DFT results

compound & space group & method & result \\
\hline
Al₆Cu₆Pu & Immm, #71 & DFT-r2SCAN & DOS at the Fermi level (SOC included) 0.35 per eV per atom \\
Hg₂RbS₂Br & P2₁/m, #11 & r²SCAN+rVV10 & mean atomic volume 33.4 Å3/atom \\